DFT results

[DFT-LDA] Pt₂Cu (space group #139): N(E) within ~0.2 eV of EF = 1.204 states/eV per atom, ⟨vF⟩ = 3.558 10⁵ m/s
[MS2] OsSi₂ (space group #123): N(E) within ~0.2 eV of EF = 0.210 states/eV per atom
[r2SCAN+rVV10] BN (space group #187), uniaxial strain ∥ [0001]: +0.5%: min. optical phonon freq. at Γ (imag. as negative) = 53.43 cm^-1
[DFT-LDA] Al3As2Sb (space group P3m1), at 4 GPa: calculated energy band gap = 0.4 eV
[PET-OMat-S (machine-learned potential)] Cu2GaBS4 (space group I-4): volume per atom = 17 A^3/atom
[PET-OMat-S (machine-learned potential)] InAl₂P₃ (space group #119): volume per atom = 23 A^3/atom
[HSE06 hybrid DFT] TiCuZnCd (space group Pmmm), on the lattice of TiCuZnAl (remark: doubtful: it relaxed to a cell whose proportions differ from the given one's by over 8%): calculated energy band gap = 0.0 eV
[OFR2] Mg₃Pt₂Au (space group #123): E_form = -0.8 eV atom⁻¹
[DFT (PBEsol)] ordered Rb₀.₅K₀.₅AgSe (space group #99): elastic constant C33 = 36.75 GPa, elastic constant C44 = 10.80 GPa, νH = 0.291, aggregate compressional wave velocity VP = 2.924 km/s, transverse acoustic velocity vT in polycrystalline form = 1.588 km/s, Debye temperature from elastic wave velocities = 177.5 K
[HSE06 hybrid DFT] CdY3N (space group Pmmm) (remark: without LO-TO splitting): highest Γ-point phonon frequency = 390 cm^-1
[r2SCAN meta-GGA] TiW6Ga (space group Amm2): ρ(300 K) = 73 μΩ·cm
[r2SCAN meta-GGA] Al₂Cu (space group #15): lattice constant a = 4.631 Å, b = 8.162 Å, cell length c = 4.832 Å, mass density = 4.564 g/cm^3, nearest-neighbor distance averaged over all atoms = 2.664 Å, β (conventional cell) = 110.6 ° [experiment: Al2Cu (θ, tetragonal, I4/mcm): density = 4.34 g/cm³]
[DFT (PBEsol)] Sc2MnNiAu8 (space group I4/mmm): B0 = 147 GPa
[DFT (PBEsol)] ordered CsZnAs₀.₅Sb₀.₅ (space group #187): min. optical phonon freq. at Γ (imag. as negative) = 33.16 cm^-1
[r2SCAN meta-GGA] ordered Al₀.₂₅In₀.₇₅OF (space group #156): static dielectric constant ε0 = 8
[DFT (PBEsol)] Sc₂Pb (space group #194): min. optical phonon freq. at Γ (imag. as negative) = 56.53 cm^-1
[SevenNet-l3i5+D3(BJ) (machine-learned potential)] ScFClI (space group #160): min. optical phonon freq. at Γ (imag. as negative) = 79.41 cm^-1
[DFT (PBEsol)] CuGa₃P₂Te₂ (space group #115), using the CuGa₃P₂Se₂ cell parameters: min. optical phonon freq. at Γ (imag. as negative) = 22.02 cm^-1
[r2SCAN meta-GGA] Rb₂Pt₃Se₄ (space group #69): E_form = -0.8 eV atom⁻¹
[r2SCAN meta-GGA] KCdSbBr₃Cl₃ (space group #1): mass density = 3.443 g/cm^3, nearest-neighbor distance averaged over all atoms = 2.748 Å, lattice constant a = 6.956 Å, b = 7.021 Å, cell length c = 7.044 Å, mean interatomic distance between chlorine and its 2 nearest neighbouring atoms = 2.665 Å
[DFT (PBEsol)] La₅YAu₄Ag₂ (space group #107): N(E) within ~0.4 eV of EF = 0.931 states/eV per atom
[DFT (PBEsol)] TaNbPt3 (space group Cmcm): E_form = -0.6 eV atom⁻¹
[PET-OMAD-S (machine-learned potential)] Ta₃Te (space group #223) (remark: without LO-TO splitting): highest Γ-point phonon frequency = 217 cm^-1
[MACE-MPA-0 (machine-learned potential)] ε-Co₃N, [0001] axis strained by +1.5%, remaining dimensions unchanged (remark: without LO-TO splitting): highest Γ-point phonon frequency = 423 cm^-1
[HSE06 hybrid DFT] ordered Ba₀.₂₅Ca₀.₇₅O (space group #194): calculated energy band gap = 3.4 eV
[HSE06 hybrid DFT] CdIn₄P₄Se (space group #160), +2.4% shear deformation between [11̄00] and [112̄0] (remark: without LO-TO splitting): highest Γ-point phonon frequency = 331 cm^-1
[r2SCAN meta-GGA] Sr₂Cu₃Ge (space group #166): volume per atom = 20 A^3/atom
[MACE-MPA-0 (machine-learned potential)] ordered Sr₀.₅Ca₁.₅Pt₂Ga (space group #5): transverse acoustic velocity vT in polycrystalline form = 2.016 km/s, Debye temperature from elastic wave velocities = 238.1 K
[DFT (PBEsol)] CsRb3Se2 (space group P-4m2): effective mass of electrons = 0.31 m_e
[r2SCAN+SOC] Cu₂Te₂S (space group #12), using the Ag₂Te₂S cell parameters (remark: doubtful: a control may not isolate what it is meant to, or may not be quite as described): N(E) within ~0.2 eV of EF = 0.577 states/eV per atom
[r2SCAN+SOC] Ti₃As₄ (space group #62): N(E) within ~0.4 eV of EF = 0.515 states/eV per atom
[DFT (PBEsol)] ordered Sn₀.₂₅Ge₀.₇₅S₀.₅Se₀.₅ (space group #160), -1.5% (0001) biaxial strain: εzz (z normal to the (0001) plane) = 1.764 %